Q: What does PBEsol give for Ag substituting for Cr in Cr3Ge (Pm-3n) (1 in 24)?
A: The density of states N(E) averaged over approximately E_F ± 0.4 eV is 0.824 states/eV per atom.

Q: What does HSE06 give for Ni₂AuCu(100) surface (No. 119) (5.5 Å film) (remark: doubtful)?
A: The vacuum work function is 4.28 eV.

Q: What does vdW-DF3-opt2 give for a Te-on-Se substitution (4-fold site) in NaSe₂ (No. 122) (1 in 32) (remark: doubtful: it includes the strain energy of another functional's geometry)?
A: The energy of substitution is 0.31 eV.

Task: estimate the HSE06 result for Ti₂NiPtAl₁₀ (No. 139).
Answer: polycrystalline longitudinal elastic wave velocity v_l 6.569 km s⁻¹, polycrystalline shear wave velocity 3.566 km s⁻¹ and Debye temperature from elastic constants 472.5 K

Q: What does r2SCAN give for InCu₃Ga₄O₈ (No. 25)?
A: The calculated energy separation between the highest filled and lowest empty states is 0.000 eV.

Task: estimate the HSEsol result for Hg₅Se₃Te₂(100) surface (No. 44) (8.9 Å film) (remark: doubtful: the cells may differ in a second way, such as a distortion that only some of them made, so their differences needn't come from the stated change).
Answer: valence band maximum below the vacuum level 5.65 eV

Task: estimate the r2SCAN result for neutral antisite P on the Pd sublattice (site 1 of 3) in MgPd₃P (No. 2) (30-atom cell).
Answer: density of states N(E) averaged over approximately E_F ± 0.4 eV 0.373 states/eV per atom

Task: estimate the PBEsol result for YFeO₃ orthoferrite(001) surface (7.7 Å film).
Answer: magnetization M 0.73 μB per atom

Task: estimate the HSE06 result for a neutral Se self-interstitial in Sn₂SSe₂Te (No. 12) (24-atom cell, from the pure elements).
Answer: E_form 0.81 eV

Q: What does PBEsol give for PtNiGa (P-1)?
A: The density of states N(E) averaged over approximately E_F ± 0.4 eV is 0.524 states/eV per atom.

Q: What does r2SCAN give for a neutral Ag monovacancy (14-fold site) in LaAg₆Al₂ (No. 123) (36-atom cell, from the pure elements)?
A: The E_form is 0.92 eV.

Q: What does r2SCAN give for Li substituting for Ni in RhCoNiAl (I-4m2) (1 in 8) (remark: doubtful: the cell's symmetry or starting geometry may have kept it from a lower structure)?
A: The lattice constant a is 4.098 Å, the lattice parameter c is 5.791 Å, the average bond length at the dopant site (12 nearest neighbors) is 2.655 Å and the volume change per atom is -0.850 %.

Q: What does PBEsol give for a Pt-on-Co substitution (4-fold site) in FeCo₆P₄ (No. 187) (1 in 18) (remark: not the ground state)?
A: The density of states N(E) averaged over approximately E_F ± 0.4 eV is 0.791 states/eV per atom, the DOS spin polarization near E_F is -34.53 %, the total spin magnetic moment of the cell is 6.391 μB and the largest local magnetic moment (spin contribution) is 2.530 μB.

Task: estimate the HSE06 result for Na₂Cu₂CrTe₄(010) surface (No. 12) (4.0 Å film).
Answer: calculated E_g 0.00 eV

Q: What does HSE06 give for MgHf₂Ni₄Al (No. 164)?
A: The density of states N(E) averaged over approximately E_F ± 0.2 eV is 0.457 states/eV per atom.

Task: estimate the LDA result for Cd4ZnS4Se (R3m) (remark: doubtful: it includes the strain energy of another functional's geometry).
Answer: enthalpy of formation -0.66 eV per atom

Task: estimate the PBEsol result for Fe₃Ni₇(110) surface (No. 12) (13.4 Å film).
Answer: E_surf 2.83 J m⁻²

Q: What does HSE06 give for MnSn₂O₂Cl₂ (No. 12) (remark: not the ground state)?
A: The calculated E_g is 2.71 eV.

Q: What does PBEsol give for a Sb-on-Te substitution in InTeS (No. 63) (1 in 12)?
A: The density of states N(E) averaged over approximately E_F ± 0.4 eV is 0.205 states/eV per atom.

Q: What does HSE12s give for the (100) surface of CuNiO2 (C2/m) (12.1 Å film) (remark: doubtful)?
A: The magnetization M is 0.25 μB per atom.

Task: estimate the BEEF-vdW result for InGaAsSb (No. 8).
Answer: calculated energy separation between the highest filled and lowest empty states 0.000 eV

Q: What does PBEsol give for TiRuPtAl(110) surface (No. 99) (11.1 Å film)?
A: The E_surf is 1.73 J m⁻².

Task: estimate the r2SCAN result for a Sn-on-Pb substitution in Ti₆Pb₂O (No. 164) (1 in 6).
Answer: lattice constant a 5.966 Å, lattice parameter c 4.802 Å, average bond length at the dopant site (12 nearest neighbors) 2.957 Å and volume change per atom -0.520 %

Task: estimate the HSE06 result for Ag₂SiSeTe₂ (No. 36).
Answer: average volume per atom 28.6 A^3/atom

Q: What does r2SCAN give for the (100) surface of Pt2NiCu3 (C2/m) (3.9 Å film)?
A: The vacuum work function is 4.98 eV.

Q: What does r2SCAN give for Cs substituting for Ba (4-fold site) in palmierite-type Ba3Nb2O8 (R-3m) (1 in 6)?
A: The lattice constant a is 6.104 Å, the lattice parameter c is 21.76 Å, the average bond length at the dopant site (4 nearest neighbors) is 2.895 Å and the volume change per atom is 3.323 %.

Task: estimate the HSE06 result for an Al-on-Ga substitution (site 1 of 3) in Ba₂Pd₃Ga₄Sn (No. 21) (1 in 12) (remark: doubtful: it includes the strain energy of another functional's geometry).
Answer: energy of substitution -0.07 eV

Task: estimate the HSE06 result for Hf₄AlC₂Se(112̄0) surface (No. 187) (6.6 Å film).
Answer: density of states N(E) averaged over approximately E_F ± 0.2 eV 0.391 states/eV per atom

Q: What does HSE06 give for LaPt₂SnP(110) surface (No. 129) (8.9 Å film)?
A: The density of states N(E) averaged over approximately E_F ± 0.2 eV is 0.495 states/eV per atom.

Task: estimate the r2SCAN result for a (0001) film of Mn₃Co (about 8 Å thick, with Ni for the outermost Co).
Answer: calculated E_g 0.00 eV

Task: estimate the MACE-MPA-0 (machine-learned potential) result for MgBeCd4Zn2Te8 (Cm).
Answer: enthalpy of formation -0.49 eV per atom

Q: What does PET-MAD-S 1.6 (machine-learned potential) give for the (010) surface of Zr3Ru2Si4 (C2/m) (6.0 Å film)?
A: The E_surf is 2.20 J m⁻².